First-principles data

Formula	Space group	System	Theory	Remark	Result	expt.
AlGaZr<sub>6</sub>	P-6m2, No. 187	-	HSEsol	-	calculated energy band gap 0.00 eV	-
Al<sub>6</sub>BInN<sub>8</sub>	P3m1, No. 156	-	r2SCAN	-	calculated energy band gap 1.72 eV	-
F<sub>6</sub>MoTl	Fm-3m, No. 225	-	WC	-	electronic DOS in a window of about ±0.2 eV centered on the Fermi energy 1.045 states/eV per atom; spin polarisation of the electronic states near the Fermi level 100 %; maximum local spin moment 0.778 Bohr magnetons	-
As<sub>4</sub>BIn<sub>3</sub>	Imm2, No. 44	-	r2SCAN	-	electronic DOS in a window of about ±0.2 eV centered on the Fermi energy 0.089 states/eV per atom	-
Al<sub>2</sub>CoFeIr<sub>2</sub>Mn<sub>2</sub>	P-4m2, No. 115	-	r2SCAN	doubtful	formation energy -0.50 eV atom⁻¹	-
BaCo2Ge2	I4/mmm	-	PBEsol+DMFT	-	maximum long-time d-shell magnetic moment in the paramagnetic phase 0.104 Bohr magnetons; largest instantaneous d-electron local moment 1.398 Bohr magnetons; mass enhancement m*/m 1.264	-
As<sub>2</sub>BaHf	P6<sub>3</sub>/mmc, No. 194	-	SCAN	-	electronic DOS in a window of about ±0.2 eV centered on the Fermi energy 0.150 states/eV per atom	-
H<sub>6</sub>Li<sub>3</sub>Ni	C2/m, No. 12	-	r2SCAN	-	formation energy -0.27 eV atom⁻¹	-
rhombohedral Bi<sub>2</sub>Se<sub>3</sub>	R-3m, No. 166	+3% axial strain along [1-100] at fixed cross-section	HSE06+D3	-	average nearest-neighbor distance ⟨d<sub>NN</sub>⟩ 2.893 Å; shortest Bi–X distance (X in the first shell) 2.845 Å; maximum first-shell Bi–neighbour separation r<sub>max</sub> 3.092 Å	-
Pb2TiO4	I4/mmm	-	HSE03	-	calculated min. direct gap 2.462 eV	-
Co<sub>8</sub>Mn<sub>4</sub>Ta<sub>3</sub>V	Pm-3m, No. 221	(111) biaxial strain, ε = +1.5%	optB86b-vdW	-	magnetic moment 1.45 Bohr magnetons per atom	-
CoIn<sub>4</sub>	Ibam, No. 72	constrained to the Mg<sub>4</sub>Co lattice	PBEsol+DMFT	-	maximum long-time d-shell magnetic moment in the paramagnetic phase 0.311 Bohr magnetons; largest instantaneous d-electron local moment 1.385 Bohr magnetons; mass enhancement m*/m 1.360	-
CuMoO<sub>4</sub>	C2/c, No. 15	-	PBEsol	-	formation energy -1.53 eV atom⁻¹	CuMoO4 (P-1): formation enthalpy -226.6 kcal/mol, or -1.638 eV/atom
vacancy-ordered double perovskite Br<sub>6</sub>Rb<sub>2</sub>Se	-	-	PBEsol	doubtful	harmonic mean of the directional hole effective masses 0.992 mₑ	-
BCdH<sub>5</sub>	C2/c, No. 15	(001) biaxial strain, ε = -0.5%	HSE06	-	length of lattice vector a 6.720 Å; b-axis lattice constant 7.357 Å; lattice parameter c 6.662 Å; density 2.925 g/cm^3; average nearest-neighbor distance ⟨d<sub>NN</sub>⟩ 1.402 Å; shortest Cd–X distance (X in the first shell) 1.836 Å	-
AuBiSn	R-3m, No. 166	-	HSE06+D3(BJ)	-	electronic DOS in a window of about ±0.2 eV centered on the Fermi energy 0.356 states/eV per atom	-